orthorhombic Ca2Pt2Au in Immm was studied in DFT-r2SCAN, where its electric field gradient V_zz at Pt equals 33.0 ×10²¹ V/m² and its Pt quadrupolar asymmetry parameter η_Q equals 0.68.
Within DFT-r2SCAN, MgPd4Pt2 in C2/m is found to have an electric field gradient V_zz at Pt of -3.25 ×10²¹ V/m² and a Pt quadrupolar asymmetry parameter η_Q of 0.17.
monoclinic PtSiBi in C2/m was studied in DFT-r2SCAN, where its electric field gradient V_zz at Pt equals -2.94 ×10²¹ V/m² and its Pt quadrupolar asymmetry parameter η_Q equals 0.28.
tetragonal HfCrIr2 in P4/mmm was studied in DFT-r2SCAN, where its electric field gradient V_zz at Hf equals -7.85 ×10²¹ V/m², its absolute value of the nuclear quadrupole coupling constant of hafnium equals 639 MHz and its frequency of the uppermost Hf NQR line equals 137 MHz.
Rb3TlOs2O8 in P-3m1 was studied in DFT-r2SCAN, where its electric field gradient V_zz at Tl equals -3.18 ×10²¹ V/m², its Tl quadrupolar asymmetry parameter η_Q equals 0.12, its electric field gradient V_zz at Os equals -2.48 ×10²¹ V/m², its Os quadrupolar asymmetry parameter η_Q equals 0.12, its absolute value of the nuclear quadrupole coupling constant of osmium equals 51.7 MHz and its frequency of the uppermost Os NQR line equals 25.9 MHz.
Within DFT-r2SCAN, ZrIrPt2 in P4/mmm is found to have an electric field gradient V_zz at Ir of -5.57 ×10²¹ V/m² and an Ir quadrupolar asymmetry parameter η_Q of 0.00.
rhombohedral NiPdPt2 in R-3m was studied in DFT-r2SCAN, where its electric field gradient V_zz at Pt equals 2.63 ×10²¹ V/m² and its Pt quadrupolar asymmetry parameter η_Q equals 0.00.
tetragonal NiPtCu in I4mm was studied in DFT-r2SCAN, where its electric field gradient V_zz at Pt equals 6.93 ×10²¹ V/m² and its Pt quadrupolar asymmetry parameter η_Q equals 0.00.
tetragonal LaIr4B4 in P4_2/n was studied in DFT-r2SCAN, where its electric field gradient V_zz at Ir equals -12.2 ×10²¹ V/m² and its Ir quadrupolar asymmetry parameter η_Q equals 0.63.
tetragonal Sr2Pd3AuGa4 in P-4m2 was studied in DFT-r2SCAN, where its electric field gradient V_zz at Au equals 18.1 ×10²¹ V/m² and its Au quadrupolar asymmetry parameter η_Q equals 0.00.
Within DFT-r2SCAN, hexagonal Gd5Pt3 in P6_3/mcm is found to have an electric field gradient V_zz at Pt of 11.3 ×10²¹ V/m² and a Pt quadrupolar asymmetry parameter η_Q of 0.76.
Within DFT-r2SCAN, rhombohedral Hf2AuP in R-3m is found to have an electric field gradient V_zz at Hf of 4.52 ×10²¹ V/m², an absolute value of the nuclear quadrupole coupling constant of hafnium of 368 MHz, a frequency of the uppermost Hf NQR line of 78.9 MHz, an electric field gradient V_zz at Au of -36.1 ×10²¹ V/m² and an Au quadrupolar asymmetry parameter η_Q of 0.00.